Simulation summary

Crystal & Symmetry & Functional & Result & expt. \\
\hline
CuAl2-type Zr2Ni & - & r2SCAN meta-GGA & bulk modulus 123 GPa & bulk modulus = 119 GPa (CuAl2 type (C16), extrapolated to 0 K) \\
Cs3(O2)2 & Fdd2 & HSE06 hybrid DFT & computed smallest valence-to-conduction band separation at the same k-point 0.42 eV; computed fundamental gap including spin–orbit effects 0.29 eV & - \\
intermetallic CoNi8(01-13) & P-3m1 & r2SCAN meta-GGA & E_vac − EF 4.90 eV & - \\
Cs12PbHg11Sb12Se36 & Cm & HSE06 hybrid DFT & formation enthalpy -0.60 eV/atom & - \\